Simulation summary

formula  case  functional  remark  out-of-plane IR intensity per cell [km/mol]
clean Co(0001) surface  band of the antisymmetric Mo-F stretch of F bonded to two Co and Mo (mixed with the symmetric Co-F stretch of F bonded to two Co and Mo; one mode per cell) at the reacting site after the step MoF6 → MoF5* + F*, simulation cell of 0.8 nm²  r²SCAN+rVV10  not checked against measurements; the product may have lower forms  0.2
clean Cu(111) surface  band of the C-C stretch of CH bonded to two C (mixed with the bend of CH bonded to two C; the 3rd highest in wavenumber of 3 such; one mode per cell) at the reacting site after the step aniline → NHPh* + H* (aniline dissociates at a bond to H), simulation cell of 0.9 nm²  DFT (PBEsol)  not checked against measurements; the product may have lower forms  0.3